First-principles data

MgCoGa (space group Pmmm, #47)
functional: r2SCAN
per-atom electron population of the occupied Co(3d) states: 8.1
mean energy of the filled cobalt 3d states measured from the Fermi level: -1.50 eV
per-atom electron population of the occupied Ga(4s) states: 1.3
mean energy of the filled gallium 4s states measured from the Fermi level: -6.38 eV
per-atom electron population of the occupied Ga(4p) states: 2.6
mean energy of the filled gallium 4p states measured from the Fermi level: -2.91 eV